First-principles data

Crystal, System, Functional, Remark, "Relative energy referenced to the average of the two adjacent charge states (if positive, not stable at any Fermi level) [eV]"
amorphous Ga-Zn-O with Ga:Zn = 1:5, "O vacancy holding one H (charge 0; as H on metal; the missing O was bonded to 4 Zn; nearest metals Zn at 1.9 Å, Zn at 1.9 Å, Zn at 1.9 Å, Zn at 2.7 Å and Zn at 2.9 Å)", hybrid DFT (HSE06), not checked against measurements; a learned potential made the glass; it may ionize in a larger cell, 0.59